(100) IrPdSi₂ surface (space group Pmn2₁), 7.0 Å film
functional: PET-MAD-S 1.6 (machine-learned potential)
γ_surf: 1.86 J m-2

(100) β-gallium sesquioxide surface (space group C2/m), 6.0 Å film
functional: PBE
remark: doubtful: it includes the strain energy of another functional's geometry
γ_surf: 0.38 J m-2